DFT results

compound & symmetry & system & theory & remark & result \\
\hline
magnesium indium sulfide & I422 & at p = 4 GPa & DFT (r2SCAN) & - & onset of the high-absorption region (α ≥ 10/μm) 3.137 eV; reflectance R at λ = 589 nm 23.79 %; refractive index at 589 nm 2.899; extinction coefficient at 589 nm 0.109; refractive index at 193 nm 2.368; extinction coefficient at 193 nm 1.887 \\
Zr5Ge3 & P63/mcm & at 3 GPa & DFT (r2SCAN) & - & electronic DOS in a window of about ±0.4 eV centered on the Fermi energy 0.479 states/eV per atom \\
Y$_{3}$LaSi$_{4}$ & Pm & ordered Amm2 structure with 39% unlike-atom pairs & r2SCAN+D3(BJ) & - & electronic DOS in a window of about ±0.4 eV centered on the Fermi energy 0.548 states/eV per atom \\
Sc5Pt4Li & P4/mmm & -0.8% biaxial strain in the (001) plane & PET-OMAD-S (machine-learned potential) & - & volume 17.6 Å3/atom \\
monoclinic Ga2S3 & Cc & +3.38% shear strain between [001] and [010] & DFT-LDA & - & hole conductivity effective mass (directional harmonic mean) 0.769 m₀ \\
Co$_{3}$Al$_{3}$Ti$_{2}$ & R$\bar{3}$m & in the Ti$_{2}$Al$_{3}$Pt$_{3}$ lattice & DFT (r2SCAN) & - & elastic stiffness constant C$_{44}$ 51.56 GPa; VRH Poisson's ratio 0.170; longitudinal acoustic velocity (polycrystalline average) 5.443 km/s; polycrystalline transverse sound velocity 3.432 km/s; Debye temperature derived from elastic moduli 453.6 K \\
PbSi$_{8}$C & R3m & - & DFT-LDA & - & E$_{f}$ 0.36 eV/atom \\
BiIn$_{6}$Ag & P4/mmm & - & MS0 & doubtful: it includes the strain energy of another functional's geometry & E$_{f}$ 0.05 eV/atom \\
methane & I$\bar{4}$3m & at p = 1 GPa & HSE06+BSE & - & exciton binding energy (lowest direct state) 1.741 eV; spectral position of the lowest-energy bright exciton 7.959 eV; 589 nm refractive index with excitonic contributions included 1.580 \\
NiNb & Pmma & - & DFT (PBEsol) & - & volume 13.8 Å3/atom \\
Al$_{3}$GaB$_{2}$N$_{6}$ & P3m1 & at p = 10 GPa & HSE06@PBE & - & theoretical energy band gap 5.11 eV \\
lanthanum yttrium oxide & R$\bar{3}$ & at p = 3 GPa & hybrid DFT (HSE06) & - & unit-cell edge length a 5.935 Å; c-axis lattice parameter 15.30 Å; mass density 5.886 g/cm³; ⟨d$_{NN}$⟩ 2.258 Å; minimum first-shell distance around O 2.236 Å; maximum distance from O to its first-shell neighbors 2.511 Å \\